Calculated properties

compound  space group  theory  energy of mixing from RbKPtC2 and RbNaPtC2 in the P3m1 structure [meV/atom]
ordered RbK0.5Na0.5PtC2  Cm  AM05  -0.090